DFT results

With RPBE ΔSCF on r2SCAN+rVV10 geometries, we obtain for a C atom (bonded to 3 H and C; C-C 1.53 Å) of intact adsorbed ZnEt2 on pristine Mo(110) (surface coverage 0.89 nm⁻²) (remark: not checked against measurements; at best metastable, as a reacted form is lower; a charge-transfer final state, so the main line may lie higher) a C 1s binding energy shift relative to C bonded to 3 H and C in gas-phase diethylzinc, after adding the work function of the adsorbate-free surface of -1.45 eV.

With r2SCAN+rVV10, we obtain for monoclinic P21/c HfO₂ co-doped with Si (3.12%) and Ti (3.12%) on the cation sublattice (cell and ions relaxed to zero stress, single Hf₃₀SiTiO₆₄ SQS cell) a beta angle of the monoclinic unit cell of 99.2 ° and a volume per cation site of 34.02 Å³.

Calculations on the gas-phase dissociative electron attachment e⁻ + Mo(CNMe) → Mo + CNMe⁻ (as loosely held pieces) (CNMe: methyl isocyanide) with PBE0-D3(BJ)//ωB97X-D3(BJ) (remark: not checked against measurements; a ground state's spin is unsure) yield a thermochemical onset at 0 K of 1.11 eV.

With LAK on r2SCAN geometries, we obtain for an O atom (bonded to 1 In and 3 Zn; 3.14 Å from the defect) at interstitial H (charge +1; as a hydroxyl; nearest metals Zn at 2.4 Å, Ga at 2.5 Å, Zn at 2.7 Å, Zn at 2.7 Å and Zn at 2.7 Å) in amorphous mixed oxide of indium, gallium and zinc in the atomic proportions 1:1:4 (remark: such values missed their lab check; a learned potential made the glass; includes a lasting rearrangement of the glass) a NQCC C_Q for ¹⁷O of 1.90 MHz.

With RPBE, we obtain for Ru migration by the vacancy mechanism in MnP-type NiSi in Pnma (path: the lowest for long-range travel along one line, on Ni's site, paired with a vacancy of Ni) (remark: a rival form or path lies close; not checked against measurements) a lowest principal value of the elastic dipole difference, saddle point minus orientation-averaged ground state (positive = expansive) of -0.9 eV, a middle principal value of the elastic dipole difference between the transition state and the orientational average of the ground state, positive for expansion of 4.2 eV and a highest principal value of the activation elastic dipole tensor (saddle point minus orientation-averaged ground state, positive for expansion) of 5.2 eV.

With DD-PBE0 on HSE06 geometries, we obtain for Fe on In's site in bixbyite In2O3 in Ia-3 (charge +1, spin 2, on the In site with 6 O at a mean 2.19 Å, about C2 symmetry, nucleus: In with 6 O at 2.12 to 2.29 Å, 3.33 Å from the atom with the most spin, mean of 2 alike) an integrated spin magnetization in the atom's Voronoi volume of 0.005 electrons.

With HSE06-D3(BJ)//r2SCAN+rVV10, we obtain for an inhibitor layer of aniline (bound by aniline + NH2* → C6H6N* + NH3) on amine-functionalized monoclinic HfO₂(001) bearing 3.8 bridging NH₂ and 3.8 bridging OH groups per square nanometer (supercell area of 1.06 nm²) (remark: r2SCAN+rVV10 missed its lab check on layers' densities and losses; the slab has a lower form) a stepwise reaction energy per added molecule for a coverage increase from 0 to 0.9 molecules/nm² of -0.16 eV, a stepwise reaction energy per added molecule for a coverage increase from 0.9 to 1.9 molecules/nm² of -0.25 eV, a stepwise reaction energy per added molecule for a coverage increase from 1.9 to 2.8 molecules/nm² of -0.26 eV and a stepwise reaction energy per added molecule for a coverage increase from 2.8 to 3.8 molecules/nm² of -0.37 eV.

With optB88-vdW on rev-vdW-DF2 geometries, we obtain for an ordered monolayer of the silanetriol C18H40O3Si (O-H* + R-Si(OH)3 → O-Si(OH)2R* + H2O, R = octadecyl) on 4H-SiC(0001), with one OH on each top Si atom (4.07 molecules/nm², 1 per cell) (remark: not checked against measurements; on the hexagonally stacked one of this polytype's two terraces; the silanes aren't cross-linked) a grafting energy per molecule from the vapour onto the ungrafted surface (favourable when negative) of -2.61 eV.

With DFT (r2SCAN), we obtain for polar orthorhombic (Pca21) ZrO2 with Ni on 3.12% of the cation sites and compensating vacancies on 1.56% of the O sites (stress-free, one quasi-random Zr31NiO63 cell, uniform polarization reversal with the polar and spacer layers swapping roles) (remark: not checked against measurements) a switching barrier E_b of 45.4 meV per formula unit, an energy offset of the reversed-polarization state from the starting state, without dopant migration of 22.1 meV per formula unit and a half of the polarisation reversal 2P_s along the c-axis of 47.2 μC cm⁻².

Calculations on Pca2₁ HfO₂ with 3.12% Ba on cation sites, compensated by vacancies on 1.56% of O sites ((001) film, in-plane biaxial strain +3%, a single quasi-random Hf₃₁BaO₆₃ configuration) with DFT-PBEsol (remark: not checked against measurements) yield an a lattice parameter of 5.406 angstrom, a b-axis lattice constant of 5.171 angstrom and a c-axis lattice constant of 4.994 angstrom.

Calculations on Y substituting for Al at the unstable stacking fault for 1/6[112̄] slip on (111) in aluminium in Fm3̄m, #225 with DFT (r2SCAN) yield a nearest-neighbour distance of Y at the site closest to the fault plane of 2.89 angstrom, a distance between Y and its closest neighboring atom, far from the fault of 2.922 angstrom and a relaxation volume far from the fault of 17.8 Å³.

Calculations on an isolated neutral F–Cr atom pair (lowest state found, referenced to the free atoms) with scalar-relativistic MP2 (remark: not checked against measurements) yield a pair potential V(r) at r = 0.125 Å of 10608.1 eV, a pair potential V(r) at r = 0.15 Å of 7710.7 eV, a pair potential V(r) at r = 0.25 Å of 2731.5 eV, a pair potential V(r) at r = 0.3 Å of 1815.9 eV, a pair potential V(r) at r = 0.35 Å of 1274.5 eV and a pair potential V(r) at r = 0.4 Å of 916.2 eV.

Calculations on [CdF₃(OH)]²⁻ in aqueous solution (tetrahedral coordination, spin singlet) with B3LYP-D4/C-PCM with no outer waters yield a highest harmonic frequency of 3802 cm-1.

With ωB97X-D3(BJ), we obtain for gaseous PBr3⁺ (doublet, cation of: phosphorus tribromide) a Hirshfeld atomic charge of P of 0.34 e, a partial charge per Br atom (Hirshfeld) of 0.22 e, a net Hirshfeld spin population at the P site of 0.49 and a Hirshfeld spin density on each bromine atom of 0.17.

With transition-state theory on rev-vdW-DF2//r2SCAN+rVV10, we obtain for the reaction Si-H* + SiCl4 → Si-Cl* + SiHCl3 on dimerized Si(100)-(2×1) surface saturated with one H atom per dimer atom (1.18 nm² slab cell, gas phase at 10 Pa) (remark: this method missed its lab check on sticking probabilities) a common logarithm of the net per-site reaction rate in s⁻¹ at 150 °C, competition from other reactions ignored of -15.0, a common logarithm of the net per-site reaction rate in s⁻¹ at 250 °C, competition from other reactions ignored of -12.1, a common logarithm of the net per-site reaction rate in s⁻¹ at 350 °C, competition from other reactions ignored of -10.1 and a common logarithm of the net per-site reaction rate in s⁻¹ at 450 °C, competition from other reactions ignored of -8.6.

With ωB97M-V//ωB97X-D3(BJ), we obtain for the gas-phase dissociation Li(MeCp)⁺ → Li + MeCp⁺ (remark: not checked against measurements; a ground state's spin is unsure) a ΔE of dissociation at 0 K of 4.30 eV.